Calculated properties

* cubic Ag₂TaSbO₆ [Fm-3m]: r2SCAN zz component of the Ag electric-field-gradient tensor in its principal axis system 0.00 ×10²¹ V/m², zz component of the Ta electric-field-gradient tensor in its principal axis system 0.00 ×10²¹ V/m², zz component of the Sb electric-field-gradient tensor in its principal axis system 0.00 ×10²¹ V/m², zz component of the O electric-field-gradient tensor in its principal axis system 8.05 ×10²¹ V/m², (V_xx − V_yy)/V_zz at the O site 0.00, absolute value of the nuclear quadrupole coupling constant of oxygen 4.99 MHz
* trigonal TiVGeN [P-3m1]: r2SCAN N_3d(E_F) of Ti in states/(eV·Ti atom) 0.93, N_3d(E_F) of V in states/(eV·V atom) 1.09, N_4s(E_F) of Ge in states/(eV·Ge atom) 0.027, N_4p(E_F) of Ge in states/(eV·Ge atom) 0.19, N_2p(E_F) of N in states/(eV·N atom) 0.083
* orthorhombic NiPt₆Al [Fmmm]: r2SCAN N(E_F) including spin-orbit coupling 0.88 per eV per atom, E_coh with spin-orbit coupling 5.21 eV/atom
* orthorhombic CaAg₅Zn₂ [Immm]: r2SCAN interband part of Im ε(ω) at a photon energy of 3 eV 2.9, interband part of Im ε(ω) at a photon energy of 5 eV 4.7
* tetragonal EuMg₃SiN₄ [I4₁/a]: r2SCAN m_n* parallel to the (001) plane 0.98 m0, electron effective mass along c 0.43 m0
* rhombohedral Ca₂IrAl₃ [R-3m]: r2SCAN average Ca Bader charge 1.30 e, average Ir Bader charge -3.12 e, average Al Bader charge 0.18 e
* Ho3Co2Ge4 [C2/m]: r2SCAN (remark: metallic, and in good metals electrons carry most of the heat) B/G 1.64, speed of longitudinal sound waves 4.51 km s⁻¹, transverse elastic wave velocity v_t 2.61 km s⁻¹, v_m 2.90 km s⁻¹, Θ_D 327 K, minimum lattice thermal conductivity 0.78 W/m·K
* tetragonal Ca₂LaGaO [P4/mmm]: r2SCAN La 5d PDOS per atom integrated over occupied states 2.2, centroid of the occupied La 5d PDOS (E_F = 0) -2.23 eV, La 4f PDOS per atom integrated over occupied states 0.2, centroid of the occupied La 4f PDOS (E_F = 0) -2.77 eV, Ga 4s PDOS per atom integrated over occupied states 1.4, centroid of the occupied Ga 4s PDOS (E_F = 0) -5.73 eV
* monoclinic ScHf₃C₄ [P2/c]: r2SCAN nearest-neighbour Hf–C distance 2.29 Å, nearest-neighbour Sc–C distance 2.34 Å
* hexagonal ScMgIn [P-62m]: r2SCAN width of the hyperbolic region 0.00 eV, average interband ε₂ between 800 and 2500 nm 40
* monoclinic Ba₂SnS₄ [P2₁/c]: r2SCAN+rVV10 shifted to the HSE06 gap long-wavelength refractive index 2.25, ε_∞ 5.08, refractive index at 589 nm 2.37, zero-frequency electronic birefringence Δn(0) 0.028, birefringence (λ = 589 nm) 0.032, constringence 14
* tetragonal Ca₂Ir₃AlSi₄ [P-4m2]: r2SCAN lightness in the CIE L*a*b* color space 79, colour parameter a* 4, b* value 16, chroma C* 16